First-principles data

compound; theory; total energy with respect to the C222 structure [meV per atom]
CuPt-ordered In0.5Ga0.5Sb; PET-OMat-S (machine-learned potential); -122.5